| Crystal | System | Method | Remark | Vacuum level offset ΔE_vac (positive polar face minus negative polar face) [eV] |
|---|---|---|---|---|
| unsupported w-GaN(0001) film (P6_3mc, 6 cation layers) | 1 H⁺ on the negative surface balanced by as many OH⁻ on the positive surface, adsorbed in a 35 Å² (2×2) cell | r2SCAN on r2SCAN+rVV10 geometries | not checked against measurements; unsure, as the film's gap is nearly or fully closed in r2SCAN+rVV10; without spin, though a triplet is lower in r2SCAN+rVV10; it may have no barrier to the lower form; sensitive to the arrangement of H; only metastable | -2.36 |